DFT results

La6In2CO (space group Fm-3m), Si substituting for C, 1 in 4 by DFT (r2SCAN) => lattice constant a 10.45 Å, mean distance from the doped site to its 6 nearest neighbours 2.795 Å, change in volume per atom 3.311 %
Sr2Zn3O5, (010) film, about 8 Å thick (on the ordered crystal's own axes), with Mg for the outermost Zn by DFT (r2SCAN) => ionization potential 4.4 eV
Zn3CdS2Te2 (space group Pm, monoclinic), Zn_S^× center (next to 1 Cd and 3 Zn), 32-atom supercell, referenced to the pure elements by PET-OMat-S (machine-learned potential) => defect formation energy 3.3 eV
CoMnNbHf (space group F-43m, cubic) by SevenNet-0 (machine-learned potential) => longitudinal speed of sound in a polycrystal 4.519 km/s, transverse speed of sound in a polycrystal 1.402 km/s, elastic Debye temperature 193.2 K
ZrRhZnIn (space group F-43m), neutral Rh vacancy, 32-atom cell, from the pure elements by AM05 (remark: doubtful: it includes the strain energy of another functional's geometry) => defect formation energy 2.3 eV
Cd3Mg2Te5(100) slab (space group I-4m2, tetragonal), film thickness 6.9 Å by DFT (r2SCAN) => electron affinity 3.5 eV
V2MgO4 (space group I4_1/amd, tetragonal), Nb_Mg center, 1 out of 4 by hybrid DFT (HSE06) (remark: not the ground state; doubtful: the cell's symmetry or starting geometry may have kept it from a lower structure) => density of states within about 0.4 eV of the Fermi level 0.081 states/eV per atom
Y5CS5 (space group P-1, triclinic), C_i^× center, supercell size: 33 atoms by DFT-PBEsol => density of states within about 0.4 eV of the Fermi level 0.154 states/eV per atom
EuRhSi3 (space group I4mm) by DFT-PBEsol => computed band gap 0.0 eV
Co4Ir5 (space group I4/mmm, tetragonal), C_i^× center, supercell size: 27 atoms by PBEsol+DMFT (remark: not the ground state) => largest lasting moment of a d shell in the paramagnet 0.573 μB, largest instantaneous moment of a d shell 1.591 μB
PbCd2STe2 (space group P3m1), Zn substituting for Cd (next to 4 Te), 1 in 8 by hybrid DFT (HSE06) => substitution energy 0.1 eV
Ag4Cu5, (001) film, about 12 Å thick ({531} on the underlying cubic axes), with Rh for the outermost Ag by DFT (r2SCAN) => density of states within about 0.2 eV of the Fermi level 0.461 states/eV per atom